A Ru-for-In substitution in InVO$_{4}$-V (substitution level 1/8) was studied in GW (G0W0@r²SCAN), where its theoretical gap between the highest occupied and lowest unoccupied levels equals 1.154 eV.